Crystal  Space group  Case  Functional  Result  experiment
intermetallic CoPt  Pm-3m  under an applied pressure of 6 GPa  r²SCAN  electronic DOS in a window of about ±0.2 eV centered on the Fermi energy 0.805 states/eV per atom; mean carrier speed at the Fermi energy 4.529 10⁵ m/s; spin polarisation near the Fermi level -77.52 %; maximum local spin moment 2.158 μ_B  CoPt (CuAuI type, P4/mmm) at ambient pressure: ordered moment = 1.6 μB (for Co, ordered)
palladium platinum silicide PdPt₃Si₄  Amm2  under uniaxial strain of +2% in the [010] direction  PBE  electronic DOS in a window of about ±0.2 eV centered on the Fermi energy 0.143 states/eV per atom  -